Formula  Symmetry  System  Functional  Remark  Result
Ag2CuAlSe4  I-4  neutral O interstitial, 32-atom cell  r²SCAN  -  density of states within about 0.4 eV of the Fermi level 0.618 states/eV per atom
CuSiO3  Pmma  Au substituting for Cu, 1 in 6  MN12-SX  not the ground state  calculated gap between filled and empty levels 2.231 eV; net spin moment of the cell 5.999 μB; largest spin moment on one atom 0.771 μB
(110) L21 ZrNi$_2$Ga surface  -  4.3 Å thick film  rev-vdW-DF2  -  work function 3.98 eV
Ti$_6$SnSb$_2$  P-62m  -  r²SCAN  -  volume 19.0 Å³/atom
(001) SrCa$_3$Rh surface  P-1  7.0 Å thick film  HSE06  -  calculated band gap 0.00 eV
YGe  I41/amd  (001) surface, 16.0 Å film  HSE06  -  density of states within about 0.2 eV of the Fermi level 0.560 states/eV per atom
(001) NbSi surface  P2$_1$3  10.0 Å thick film  TM  doubtful: it includes the strain energy of another functional's geometry  surface energy 2.32 J/m2
(001) RuIr surface  Pmma  9.4 Å thick film  HISS  -  calculated band gap 0.00 eV
HfNbV2C4  R3m  Mn substituting for V (site 1 of 4), 25% Mn  MGGAC  doubtful  net spin moment of the cell 2.079 μB
CaPdIn2  Cmcm  -  HSE03  -  calculated band gap 0.00 eV
Ca$_5$Pb$_3$  P6$_3$/mcm  Ga$_{\mathrm{Pb}}$ center, 1/12 substitution  LDA  -  density of states within about 0.4 eV of the Fermi level 0.660 states/eV per atom
Cr$_2$WPt  Ama2  -  r²SCAN  -  density of states within about 0.4 eV of the Fermi level 0.816 states/eV per atom; spin polarisation near the Fermi level 6.69 %; largest spin moment on one atom 1.720 μB